Compound & Symmetry & Method & Result \\
\hline
Ca$_{4}$GeSb & P4/mmm & r²SCAN & interband contribution to ε$_{2}$ at 0.5 eV 0.29; interband contribution to ε$_{2}$ at 0.75 eV 0.03; interband contribution to ε$_{2}$ at 1 eV 0.09; interband contribution to ε$_{2}$ at 1.25 eV 1.2; interband contribution to ε$_{2}$ at 1.5 eV 3.2; interband contribution to ε$_{2}$ at 2 eV 3.7 \\
Sc$_{4}$ZnGaO & Cmcm & r²SCAN & interband contribution to ε$_{2}$ at 3 eV 11; interband contribution to ε$_{2}$ at 5 eV 5.8 \\
Ba3Mg2Sn9 & Immm & r²SCAN & interband contribution to ε$_{2}$ at 0.5 eV 68; interband contribution to ε$_{2}$ at 0.75 eV 31; interband contribution to ε$_{2}$ at 1 eV 20; interband contribution to ε$_{2}$ at 1.25 eV 21; interband contribution to ε$_{2}$ at 1.5 eV 23; interband contribution to ε$_{2}$ at 2 eV 22 \\
PdCuSn$_{2}$ & P-3m1 & r²SCAN & interband contribution to ε$_{2}$ at 3 eV 7.6; interband contribution to ε$_{2}$ at 5 eV 5.7 \\
Ca$_{4}$PdAl$_{3}$ & Pmm2 & r²SCAN & interband contribution to ε$_{2}$ at 3 eV 4.3; interband contribution to ε$_{2}$ at 5 eV 4.4 \\
Sc$_{2}$IrGa$_{6}$ & Cmmm & r²SCAN & interband contribution to ε$_{2}$ at 0.5 eV 48; interband contribution to ε$_{2}$ at 0.75 eV 41; interband contribution to ε$_{2}$ at 1 eV 36; interband contribution to ε$_{2}$ at 1.25 eV 30; interband contribution to ε$_{2}$ at 1.5 eV 26; interband contribution to ε$_{2}$ at 2 eV 19 \\
Li$_{8}$InO$_{6}$ & R-3 & r²SCAN & interband contribution to ε$_{2}$ at 0.5 eV 10; interband contribution to ε$_{2}$ at 0.75 eV 3.4; interband contribution to ε$_{2}$ at 1 eV 2.0; interband contribution to ε$_{2}$ at 1.25 eV 1.4; interband contribution to ε$_{2}$ at 1.5 eV 0.82; interband contribution to ε$_{2}$ at 2 eV 0.34 \\
ZrPtCu$_{4}$ & F-43m & r²SCAN & interband contribution to ε$_{2}$ at 3 eV 18; interband contribution to ε$_{2}$ at 5 eV 9.5 \\
Hf$_{5}$AgSn$_{3}$ & P6$_{3}$/mcm & r²SCAN & interband contribution to ε$_{2}$ at 3 eV 12; interband contribution to ε$_{2}$ at 5 eV 12 \\
Mg$_{2}$Au$_{2}$Zn & Immm & r²SCAN & interband contribution to ε$_{2}$ at 3 eV 6.4; interband contribution to ε$_{2}$ at 5 eV 3.6 \\
TaNiRuZn & I-4m2 & r²SCAN & interband contribution to ε$_{2}$ at 3 eV 18; interband contribution to ε$_{2}$ at 5 eV 11 \\
LaRh2Bi3 & Pmc21 & r²SCAN & interband contribution to ε$_{2}$ at 3 eV 15; interband contribution to ε$_{2}$ at 5 eV 10 \\
BaMg$_{4}$Ag & Pmma & r²SCAN & interband contribution to ε$_{2}$ at 0.5 eV 76; interband contribution to ε$_{2}$ at 0.75 eV 46; interband contribution to ε$_{2}$ at 1 eV 31; interband contribution to ε$_{2}$ at 1.25 eV 23; interband contribution to ε$_{2}$ at 1.5 eV 20; interband contribution to ε$_{2}$ at 2 eV 16 \\
BaNiSi & P4/nmm & r²SCAN+rVV10 & interband contribution to ε$_{2}$ at 0.5 eV 28; interband contribution to ε$_{2}$ at 0.75 eV 28; interband contribution to ε$_{2}$ at 1 eV 20; interband contribution to ε$_{2}$ at 1.25 eV 16; interband contribution to ε$_{2}$ at 1.5 eV 11; interband contribution to ε$_{2}$ at 2 eV 8.3 \\
CrMn$_{2}$ & P-3m1 & r²SCAN & interband contribution to ε$_{2}$ at 3 eV 14; interband contribution to ε$_{2}$ at 5 eV 10 \\
YCu$_{2}$Al$_{4}$ & Pnma & r²SCAN & interband contribution to ε$_{2}$ at 3 eV 24; interband contribution to ε$_{2}$ at 5 eV 6.1 \\
La$_{3}$Co$_{2}$ & R-3c & r²SCAN & interband contribution to ε$_{2}$ at 3 eV 15; interband contribution to ε$_{2}$ at 5 eV 4.0 \\
Cu$_{2}$Ge$_{2}$LaSc & P-3m1 & r²SCAN & interband contribution to ε$_{2}$ at 3 eV 11; interband contribution to ε$_{2}$ at 5 eV 9.5 \\
La$_{6}$SbAs$_{5}$ & C2/m & r²SCAN+rVV10 & interband contribution to ε$_{2}$ at 0.5 eV 9.3; interband contribution to ε$_{2}$ at 0.75 eV 10; interband contribution to ε$_{2}$ at 1 eV 9.7; interband contribution to ε$_{2}$ at 1.25 eV 9.2; interband contribution to ε$_{2}$ at 1.5 eV 9.0; interband contribution to ε$_{2}$ at 2 eV 8.3 \\
Sr$_{3}$Ni$_{4}$As$_{4}$ & Immm & r²SCAN & interband contribution to ε$_{2}$ at 3 eV 5.2; interband contribution to ε$_{2}$ at 5 eV 6.8 \\
Mg$_{5}$Ag$_{6}$Al & Immm & r²SCAN & interband contribution to ε$_{2}$ at 0.5 eV 56; interband contribution to ε$_{2}$ at 0.75 eV 25; interband contribution to ε$_{2}$ at 1 eV 10; interband contribution to ε$_{2}$ at 1.25 eV 8.8; interband contribution to ε$_{2}$ at 1.5 eV 9.0; interband contribution to ε$_{2}$ at 2 eV 23 \\
Ca$_{4}$CuAu$_{3}$ & Pmm2 & r²SCAN & interband contribution to ε$_{2}$ at 0.5 eV 35; interband contribution to ε$_{2}$ at 0.75 eV 37; interband contribution to ε$_{2}$ at 1 eV 28; interband contribution to ε$_{2}$ at 1.25 eV 17; interband contribution to ε$_{2}$ at 1.5 eV 13; interband contribution to ε$_{2}$ at 2 eV 8.9 \\
YNiZn$_{11}$ & C2/m & r²SCAN & interband contribution to ε$_{2}$ at 3 eV 19; interband contribution to ε$_{2}$ at 5 eV 6.2 \\
Ta$_{4}$WIr$_{5}$ & P4/mmm & r²SCAN & interband contribution to ε$_{2}$ at 3 eV 24; interband contribution to ε$_{2}$ at 5 eV 14 \\